{"formula": "amorphous Si3N4 surface with 4.3 NH2 nm⁻² and 4.3 NH nm⁻²", "case": "reaction Ru(tmm)(CO)3 → Ru(tmm)(CO)2* + CO (Ru(tmm)(CO)3 = tricarbonyl(trimethylenemethane)ruthenium) at a full inhibitor layer of acetic acid (bound by AcOH + NH2* → C2H3O2* + NH3; 4.3 per nm²), less one molecule per cell,, 1.16 nm² cell, gas at 10 Pa", "xc": "transition-state theory on ωB97M-V//r2SCAN+rVV10", "remark": "not checked against measurements; its edge-sharing tetrahedra may be unusually reactive; one patch of a glass that a learned potential made; the slab has a lower form; with estimated vibrations", "log₁₀ of the net reaction rate per surface site (s⁻¹) at 150 °C, side reactions ignored": -10.8, "log₁₀ of the net reaction rate per surface site (s⁻¹) at 250 °C, side reactions ignored": -8.8, "log₁₀ of the net reaction rate per surface site (s⁻¹) at 350 °C, side reactions ignored": -7.4}
{"formula": "bare Ru(0001)", "case": "reaction Hf(NMe2)4 → Hf(NMe2)3* + NMe2* (Hf(NMe2)4 = tetrakis(dimethylamido)hafnium) at a full inhibitor layer of HCOOH (bound by HCOOH → CHO2* + ½ H2; 7.6 per nm²), 1.57 nm² cell, gas at 10 Pa", "xc": "transition-state theory on optB88-vdW//r2SCAN+rVV10", "remark": "not checked against measurements; from a constrained structure, not a true saddle; the final products' energy is unknown; the inhibitors move aside, over an unknown barrier; with estimated vibrations", "log₁₀ of the net reaction rate per surface site (s⁻¹) at 150 °C, side reactions ignored": -53.4, "log₁₀ of the net reaction rate per surface site (s⁻¹) at 250 °C, side reactions ignored": -44.5, "log₁₀ of the net reaction rate per surface site (s⁻¹) at 350 °C, side reactions ignored": -38.4}
{"formula": "amorphous Ta2O5 with 4.7 OH per 100 Å² of surface", "case": "reaction [C2H5O]* + Ru(EtCp)2 → EtCp* + [C2H5O]Ru(EtCp) (Ru(EtCp)2 = bis(ethylcyclopentadienyl)ruthenium) at a full inhibitor layer of ethanol (bound by EtOH + OH* → C2H5O* + H2O; 4.7 per nm²), 1.27 nm² cell, gas at 10 Pa", "xc": "transition-state theory on r2SCAN+rVV10", "remark": "not checked against measurements; from a constrained structure, not a true saddle; one patch of a glass that a learned potential made; the products lie above the transition state; the separated products may be too high; the slab has a lower form; with estimated vibrations", "log₁₀ of the net reaction rate per surface site (s⁻¹) at 150 °C, side reactions ignored": -28.0, "log₁₀ of the net reaction rate per surface site (s⁻¹) at 250 °C, side reactions ignored": -23.0, "log₁₀ of the net reaction rate per surface site (s⁻¹) at 350 °C, side reactions ignored": -19.6}
{"formula": "amorphous Al2O3 with 7.2 OH per 100 Å² of surface", "case": "reaction O-[C3H7Cl2Si]* + MoCl5 → O-MoCl4* + [C3H7Cl2Si]Cl at a full inhibitor layer of trichloro(propyl)silane (bound by Si(nPr)Cl3 + H* → SiC3H7Cl2* + HCl; 2.7 per nm²), less one molecule per cell,, 1.11 nm² cell, gas at 10 Pa", "xc": "transition-state theory on rev-vdW-DF2//r2SCAN+rVV10", "remark": "not checked against measurements; an unconfirmed saddle; one patch of a glass that a learned potential made; the slab has a lower form; with estimated vibrations", "log₁₀ of the net reaction rate per surface site (s⁻¹) at 250 °C, side reactions ignored": -5.1, "log₁₀ of the net reaction rate per surface site (s⁻¹) at 400 °C, side reactions ignored": -4.3, "log₁₀ of the net reaction rate per surface site (s⁻¹) at 550 °C, side reactions ignored": -3.7}